Simulation summary

In2GaAlN4 (P3m1); DFT (LDA); volume 12.9 Å³/atom
Pd5Al (P4/mmm); hybrid DFT (HSE06); volume 14.7 Å³/atom